DFT results

Calculations on an O atom (bonded to 1 In, 1 Ga and 2 Zn; 2.84 Å from the defect) at an O vacancy holding two H (charge 0; as two H on metals; the missing O was bonded to 1 In, 1 Ga and 2 Zn; nearest metals Ga at 1.9 Å, Zn at 2.1 Å, Zn at 3.1 Å, In at 3.3 Å and In at 3.4 Å) in amorphous InGaZnO4 generated with a cooling rate of 270 K/ps with r²SCAN (remark: not checked against measurements; a learned potential made the glass; includes a lasting rearrangement of the glass; with the core hole its sign may differ) yield an initial-state chemical shift of the O 1s binding energy from its mean in the defect-free film of 0.31 eV and an initial-state contribution to the O 1s binding energy shift, referenced to the same atom with no defect present of -0.05 eV.
With r²SCAN, we obtain for an O atom (neighbours Ga at 1.85 Å (which has 4 O), Ga at 1.92 Å (4 O), Ga at 1.96 Å (5 O); 2.21 Å from the defect) at an O vacancy (charge +2; the missing O was bonded to 3 Ga; nearest metals Ga at 2.0 Å, Ga at 2.2 Å, Ga at 2.4 Å, Zn at 3.1 Å and Ga at 3.1 Å) in amorphous Ga-Zn-O with Ga:Zn = 2:1 (remark: not checked against measurements; a learned potential made the glass; without the cell's charged background, about 0.2 eV higher per unit of positive charge; with the core hole its sign may differ) an initial-state chemical shift of the O 1s binding energy from its mean in the defect-free film of 1.08 eV and an initial-state contribution to the O 1s binding energy shift, referenced to the same atom with no defect present of 1.20 eV.